Computed values

Crystal; Space group; Functional; Result
tetragonal AuV; No. 129; GGA-PBEsol; lowest optical phonon at the zone centre (negative if imaginary) 98.73 cm⁻¹
cubic SnSr₆O₈; No. 225; rigid-ion Morse (force field); "longitudinal speed of sound in a polycrystal 5.103 km/s; transverse speed of sound in a polycrystal 2.919 km/s; elastic Debye temperature 371.5 K"